Calculated properties

| formula | space group | case | method | result |
|---|---|---|---|---|
| TaHf₂C₃ | Immm | - | SCAN | density of states within about 0.2 eV of the Fermi level 0.212 states/eV per atom |
| HfNbSiO₆ | Imm2 | fixed HfNbTiO₆ cell | DFT (PBEsol) | density of states within about 0.2 eV of the Fermi level 0.112 states/eV per atom |
| MoPt₉ | P6̄m2 | - | DFT (PBEsol) | density of states within about 0.2 eV of the Fermi level 1.423 states/eV per atom |
| indium | Pm3̄m | - | r2SCAN meta-GGA | density of states within about 0.2 eV of the Fermi level 0.520 states/eV per atom |
| Ba2TiCrO6 | P4/mmm | - | DFT (PBE) | density of states within about 0.2 eV of the Fermi level 0.326 states/eV per atom; spin polarisation near the Fermi level 99.99 %; largest spin moment on one atom 1.904 μB |
| PtPd₂NiSi₄ | Pm | - | BLYP | density of states within about 0.2 eV of the Fermi level 0.262 states/eV per atom |
| LiAg5Pb2 | Pm | - | DFT (PBE) | density of states within about 0.2 eV of the Fermi level 0.271 states/eV per atom |
| Cu₇In₃ | C2 | - | DFT (PBE) | density of states within about 0.2 eV of the Fermi level 0.265 states/eV per atom |